{"compound": "F on N's site with added H near the interface of SiO2 on the polar faces of GaN", "system": "depth 3.2 Å in the GaN, Ga-polar (0001) face against SiO2, interface 1", "method": "HSE", "remark": "one site in one model; an unsure charge correction; its depth differs with its charge; this method missed its lab check", "defect transition level (+3/+1) above E_V of GaN [eV]": 1.57}
{"compound": "N_O near the Al2O3/GaN(0001) interface", "system": "a-Al2O3 on Ga-face GaN(0001), interface 1, 1.1 Å into the a-Al2O3, 2 Al + 1 Ga neighbours", "method": "HSE", "remark": "one site in one model; a metastable level; includes a wider rearrangement of the stack; its depth differs with its charge; this method missed its lab check", "defect transition level (+2/+1) above E_V of GaN [eV]": 0.95, "trap level (+2/+1) below E_C of GaN [eV]": 2.26, "+2/+1 trap level above the valence band edge of amorphous Al2O3 [eV]": 1.49, "(+2/+1) charge transition level below the CBM of amorphous Al2O3 [eV]": 3.95}